First-principles data

Compound  Symmetry  Theory  Result
SrCaPb  Pnma  HSE06 with spin-orbit coupling  ΔEg (smallest vertical gap minus band gap, HSE06 with SOC) 0.00 eV; HSE06 energy gap without minus with spin-orbit interaction 0.22 eV
LiGaTiS4  I-4  DD-r2SCANH with spin-orbit coupling  energy by which the lowest direct gap exceeds the band gap with the DD-r2SCANH functional 0.38 eV
CsNa4Bi4  P4/mmm  r2SCAN+rVV10  energy width ΔE of the transparent range above the lowest plasmon resonance 0.00 eV; hyperbolic window width ΔE 0.52 eV; chroma in the L*a*b* color space 7; L* value 89; colour coordinate a* -3; CIE b* 6
Lu(BF4)F2  Pnma  HSE  calculated smallest direct band-gap energy Eg,dir 9.78 eV